Co_{Si} in 4H-SiC [P63mc, hexagonal] (4H polytype, Si(h) site, q = +1, no phonon-carrier scattering, defect concentration 1×10²⁰ cm⁻³, directionally averaged) was studied in r2SCAN + T-matrix and Boltzmann transport (remark: this method missed its lab check on dopants that give free carriers; the defect's scattering is probably a little low), where its loss of lattice thermal conductivity (LTC) at 300 K equals 45 % and its extra thermal resistivity at T = 300 K equals 1.9 m K/kW.